Simulation summary

With rev-vdW-DF2, we obtain for a two-dimensional (2D) nanosheet of rhombohedral NiO$_{8}$Cl$_{2}$ (R-3) (2L) a VBM depth below vacuum of 8.12 eV.